Simulation summary

adsorbed hydrogen atom on a ruthenium (0001) surface already carrying 2.5 cyclopentadienyl ligands per square nanometer, 1.59 nm² cell / rev-vdW-DF2 (remark: this method missed its lab check on clean surfaces) / formation energy relative to H2(g): -0.74 eV